- clean Mo(110), reaction MoF6 → MoF4* + F* + F* at a full inhibitor layer of 3-hexyne (bound by hexyne → C6H9* + ½ H2; 3.3 per nm²), lateral cell area 1.54 nm², under 10 Pa of gas: transition-state theory on rev-vdW-DF2//r2SCAN+rVV10 (remark: not checked against measurements; from a constrained structure, not a true saddle; other bonds change too; the adsorbed precursor is ionized, so this holds only at about one per cell; the inhibitors move aside, over an unknown barrier; the product can fall back, so it assumes a further step that takes 1 s; the top is only an upper limit; the top may be a constrained point on the way into the layer; with estimated vibrations) lg(r_net / s⁻¹) per site, competing pathways excluded, T = 250 °C -6.8, lg(r_net / s⁻¹) per site, competing pathways excluded, T = 400 °C -8.0, lg(r_net / s⁻¹) per site, competing pathways excluded, T = 550 °C -8.7